Task: estimate the r²SCAN result for ScTaC2 [R-3m].
Answer: unscreened Drude ħω_p 3.72 eV, minimum Drude plasma frequency over polarization directions 3.56 eV, lowest bulk plasmon energy 17.61 eV, percentage of solar radiation absorbed by an opaque slab 51 %, T_lum (film thickness 10 nm) 31 % and hyperbolic bandwidth 0.00 eV